First-principles data

Task: estimate the r2SCAN+SOC result for MnPd$_{2}$Zn (space group No. 47).
Answer: magnetic anisotropy constant 0.44 MJ/m³ and magnetic anisotropy energy 0.16 meV per magnetic atom